GGA-PBEsol run on tetragonal ZrOS [No. 129], -1% uniaxial strain along [110] finished: strain energy = 1.219 meV/atom, uniaxial tensile stress (negative in compression) = -2.790 GPa
SevenNet-l3i5 (machine-learned potential) run on monoclinic Zn₆WTeN₈ [No. 6], -1.2% uniaxial strain along [001] finished: strain energy = 0.858 meV/atom, uniaxial tensile stress (negative in compression) = -1.774 GPa